At the HSE06 on r2SCAN geometries level, a Ga atom (bonded to 4 O at 1.82 to 1.91 Å) in am-InGaZnO$_{4}$ (defect-free, melt-quenched sample 2) (remark: such values missed their lab check; a learned potential made the glass; the sign means little, as η is near 1) shows a ⁷¹Ga NMR quadrupolar coupling parameter C_Q of 8.9 MHz. At the r2SCAN with semicore states level, a Ga atom (bonded to 4 O at 1.83 to 1.90 Å) in amorphous indium gallium zinc oxide with an atomic ratio of In:Ga:Zn = 1:1:2 (defect-free, melt-quenched sample 1) (remark: such values missed their lab check; a learned potential made the glass; the sign means little, as η is near 1) shows a ⁷¹Ga NMR quadrupolar coupling parameter C_Q of 16.9 MHz. At the HSE06 on r2SCAN geometries level, a Ga atom (bonded to 4 O at 1.83 to 1.94 Å) in amorphous In-Ga-Zn oxide (In:Ga:Zn = 2:2:1) (defect-free, quenched sample 7) (remark: such values missed their lab check; a learned potential made the glass) shows a ⁷¹Ga NMR quadrupolar coupling parameter C_Q of 20.6 MHz. According to LAK on r2SCAN geometries, a Ga atom (neighbours O at 1.89, 1.92, 2.01 and 2.07 Å; H at 1.57 Å; nearest metal Ga at 2.92 Å; 1.57 Å from the defect) at an O vacancy holding one H (charge -1; as H on metal; the missing O was bonded to 3 Ga; nearest metals Ga at 1.7 Å, Ga at 1.9 Å, Ga at 2.2 Å, Ga at 2.7 Å and Ga at 3.2 Å) in am-Ga$_{2}$O$_{3}$ (remark: such values missed their lab check; a learned potential made the glass; metals trap two of the electrons, and in HSE06 such forms are almost never as stable as charge +1) has a ⁷¹Ga NMR quadrupolar coupling parameter C_Q of -26.5 MHz and a quadrupole asymmetry parameter η of 0.25. At the r2SCAN meta-GGA level, a Ga atom (bonded to 4 O; 2.43 Å from the defect) at an O vacancy holding one H (charge -1; as H on metal; the missing O was bonded to 3 Ga; nearest metals Ga at 1.4 Å, In at 2.1 Å, Zn at 2.4 Å, Ga at 3.3 Å and Ga at 3.4 Å) in amorphous In-Ga-Zn oxide (In:Ga:Zn = 1:3:2) (remark: such values missed their lab check; a learned potential made the glass; metals trap two of the electrons, and in HSE06 such forms are almost never as stable as charge +1; the sign means little, as η is near 1) shows a ⁷¹Ga NMR quadrupolar coupling parameter C_Q of 20.9 MHz and a quadrupole asymmetry parameter η of 0.93. According to LAK on r2SCAN geometries, a Ga atom (bonded to 5 O; 2.67 Å from the defect) at interstitial H (charge +1; as a hydroxyl; nearest metals In at 2.5 Å, Zn at 2.5 Å, Zn at 2.5 Å, Ga at 2.7 Å and Ga at 3.0 Å) in amorphous indium gallium zinc oxide with an atomic ratio of In:Ga:Zn = 3:1:2 (remark: such values missed their lab check; a learned potential made the glass) has a ⁷¹Ga NMR quadrupolar coupling parameter C_Q of 23.7 MHz. According to LAK on r2SCAN geometries, a Ga atom (bonded to 4 O at 1.81 to 1.93 Å) in amorphous indium gallium zinc oxide with an atomic ratio of In:Ga:Zn = 1:3:6 (defect-free, melt-quenched sample 3) (remark: such values missed their lab check; a learned potential made the glass) has a ⁷¹Ga NMR quadrupolar coupling parameter C_Q of 23.2 MHz. According to HSE06 on r2SCAN geometries, a Ga atom (neighbours O at 1.79, 1.83, 1.92 and 1.93 Å; nearest metal Zn at 2.93 Å; 2.41 Å from the defect) at interstitial H (charge +1; as a hydroxyl; nearest metals Ga at 2.4 Å, Zn at 2.5 Å, Zn at 2.6 Å, Ga at 2.8 Å and Zn at 3.1 Å) in a-Ga-Zn-O (cation ratio Ga:Zn = 1:2) (remark: such values missed their lab check; a learned potential made the glass) has a ⁷¹Ga NMR quadrupolar coupling parameter C_Q of 22.5 MHz and a quadrupole asymmetry parameter η of 0.68. According to LAK on r2SCAN geometries, a Ga atom (bonded to 4 O at 1.83 to 1.96 Å) (the higher in coupling of 2 such) in a-In-Ga-O (cation ratio In:Ga = 1:2) (defect-free, melt-quenched sample 2) (remark: such values missed their lab check; a learned potential made the glass) has a ⁷¹Ga NMR quadrupolar coupling parameter C_Q of 29.5 MHz. According to HSE06 on r2SCAN geometries, a Ga atom (bonded to 4 O at 1.80 to 1.90 Å) in amorphous indium gallium zinc oxide with an atomic ratio of In:Ga:Zn = 2:1:2 (defect-free, melt-quenched sample 3) (remark: such values missed their lab check; a learned potential made the glass) has a ⁷¹Ga NMR quadrupolar coupling parameter C_Q of 20.5 MHz. According to HSE06 on r2SCAN geometries, a Ga atom (bonded to 4 O; 3.82 Å from the defect) at interstitial H (charge +1; as a hydroxyl; nearest metals Ga at 2.4 Å, In at 2.7 Å, In at 2.8 Å, Ga at 2.9 Å and Zn at 3.0 Å) in amorphous indium gallium zinc oxide with an atomic ratio of In:Ga:Zn = 2:1:1 (remark: such values missed their lab check; a learned potential made the glass) has a ⁷¹Ga NMR quadrupolar coupling parameter C_Q of 8.4 MHz. At the HSE06 on r2SCAN geometries level, a Ga atom (bonded to 5 O; 2.76 Å from the defect) at interstitial H (charge -1; as H on metal; nearest metals Ga at 1.6 Å, Ga at 2.0 Å, Ga at 2.8 Å, In at 3.2 Å and In at 3.2 Å) in a-In-Ga-O (cation ratio In:Ga = 1:1) (remark: such values missed their lab check; a learned potential made the glass; usually not the lowest form at this charge) shows a ⁷¹Ga NMR quadrupolar coupling parameter C_Q of -13.6 MHz. According to r2SCAN meta-GGA, a Ga atom (bonded to 4 O at 1.83 to 1.86 Å) in amorphous indium gallium zinc oxide with an atomic ratio of In:Ga:Zn = 3:2:1 (defect-free, melt-quenched sample 2) (remark: such values missed their lab check; a learned potential made the glass; the sign means little, as η is near 1) has a ⁷¹Ga NMR quadrupolar coupling parameter C_Q of -10.9 MHz and a quadrupole asymmetry parameter η of 0.98. At the HSE06 on r2SCAN geometries level, a Ga atom (bonded to 4 O; 2.92 Å from the defect) at an O vacancy holding two H (charge +2; as one H on metal and a hydroxyl; the missing O was bonded to 3 In and 1 Ga; nearest metals Ga at 1.8 Å, In at 2.3 Å, In at 2.3 Å, In at 2.3 Å and In at 3.5 Å) in amorphous indium gallium zinc oxide with an atomic ratio of In:Ga:Zn = 5:1:3 (remark: such values missed their lab check; a learned potential made the glass) shows a ⁷¹Ga NMR quadrupolar coupling parameter C_Q of 8.1 MHz. At the HSE06 on r2SCAN geometries level, a Ga atom (bonded to 4 O; 3.30 Å from the defect) at an O vacancy holding two H (charge +2; as one H on metal and a hydroxyl; the missing O was bonded to 3 Ga; nearest metals Ga at 1.6 Å, Ga at 2.0 Å, Ga at 2.3 Å, Zn at 3.1 Å and Ga at 3.2 Å) in a-Ga-Zn-O (cation ratio Ga:Zn = 2:1) (remark: such values missed their lab check; a learned potential made the glass) shows a ⁷¹Ga NMR quadrupolar coupling parameter C_Q of -18.2 MHz. According to r2SCAN meta-GGA, a Ga atom (bonded to 6 O; 3.90 Å from the defect) at an O vacancy holding two H (charge 0; as two H on metals; the missing O was bonded to 3 In and 1 Zn; nearest metals In at 2.1 Å, In at 2.1 Å, In at 2.1 Å, In at 3.3 Å and In at 3.8 Å) in amorphous indium gallium zinc oxide with an atomic ratio of In:Ga:Zn = 4:1:1 (remark: such values missed their lab check; a learned potential made the glass; includes a lasting rearrangement of the glass) has a ⁷¹Ga NMR quadrupolar coupling parameter C_Q of -22.4 MHz and a quadrupole asymmetry parameter η of 0.66. At the HSE06 on r2SCAN geometries level, a Ga atom (bonded to 4 O; 3.41 Å from the defect) at an O vacancy (charge 0; the missing O was bonded to 3 Ga; nearest metals Ga at 1.5 Å, Ga at 1.6 Å, Ga at 2.3 Å, In at 3.1 Å and Ga at 3.4 Å) in a-In-Ga-O (cation ratio In:Ga = 1:5) (remark: such values missed their lab check; a learned potential made the glass) shows a ⁷¹Ga NMR quadrupolar coupling parameter C_Q of 13.5 MHz. At the LAK on r2SCAN geometries level, a Ga atom (bonded to 4 O; 3.96 Å from the defect) at an O vacancy (charge 0; the missing O was bonded to 3 Ga; nearest metals Ga at 1.4 Å, Ga at 1.5 Å, Ga at 2.1 Å, Ga at 3.2 Å and Ga at 3.3 Å) in a-Ga-Zn-O (cation ratio Ga:Zn = 5:1) (remark: such values missed their lab check; a learned potential made the glass) shows a ⁷¹Ga NMR quadrupolar coupling parameter C_Q of -9.1 MHz. At the HSE06 on r2SCAN geometries level, a Ga atom (bonded to 5 O at 1.85 to 2.16 Å) in amorphous indium gallium zinc oxide with an atomic ratio of In:Ga:Zn = 3:1:1 (defect-free, melt-quenched sample 2) (remark: such values missed their lab check; a learned potential made the glass) shows a ⁷¹Ga NMR quadrupolar coupling parameter C_Q of -16.9 MHz. According to r2SCAN meta-GGA, a Ga atom (bonded to 4 O; 3.26 Å from the defect) at interstitial H (charge -1; as H on metal; nearest metals In at 1.9 Å, In at 2.0 Å, Zn at 2.8 Å, In at 2.9 Å and Ga at 3.2 Å) in amorphous In-Ga-Zn oxide (In:Ga:Zn = 1:4:1) (remark: such values missed their lab check; a learned potential made the glass; usually not the lowest form at this charge; the sign means little, as η is near 1) has a ⁷¹Ga NMR quadrupolar coupling parameter C_Q of 14.3 MHz and a quadrupole asymmetry parameter η of 1. According to HSE06 on r2SCAN geometries, a Ga atom (with a share of the trapped electrons; neighbours O at 1.88, 1.90 and 1.94 Å; nearest metal Ga at 2.36 Å; 1.5 Å from the defect) at an O vacancy (charge 0; the missing O was bonded to 3 Ga; nearest metals Ga at 1.5 Å, Ga at 1.7 Å, Ga at 2.7 Å, Zn at 3.1 Å and Zn at 3.2 Å) in amorphous Ga-Zn oxide (Ga:Zn = 1:1) (remark: such values missed their lab check; a learned potential made the glass) has a ⁷¹Ga NMR quadrupolar coupling parameter C_Q of -29.4 MHz and a quadrupole asymmetry parameter η of 0.70. At the r2SCAN meta-GGA level, a Ga atom (bonded to 5 O; 2.68 Å from the defect) at an O vacancy (charge 0; the missing O was bonded to 1 In and 2 Ga; nearest metals Ga at 2.0 Å, In at 2.0 Å, Ga at 2.7 Å, Ga at 3.2 Å and In at 3.5 Å) in a-In-Ga-O (cation ratio In:Ga = 3:1) (remark: such values missed their lab check; a learned potential made the glass) shows a ⁷¹Ga NMR quadrupolar coupling parameter C_Q of 34.2 MHz and a quadrupole asymmetry parameter η of 0.33. At the HSE06 on r2SCAN geometries level, a Ga atom (bonded to 4 O at 1.84 to 1.88 Å) in amorphous indium gallium zinc oxide with an atomic ratio of In:Ga:Zn = 4:2:3 (defect-free, melt-quenched sample 3) (remark: such values missed their lab check; a learned potential made the glass) shows a ⁷¹Ga NMR quadrupolar coupling parameter C_Q of 18.4 MHz. According to LAK on r2SCAN geometries, a Ga atom (bonded to 4 O at 1.84 to 1.88 Å) in amorphous In-Ga-Zn oxide (In:Ga:Zn = 1:2:1) (defect-free, quenched sample 1) (remark: such values missed their lab check; a learned potential made the glass) has a ⁷¹Ga NMR quadrupolar coupling parameter C_Q of 12.7 MHz.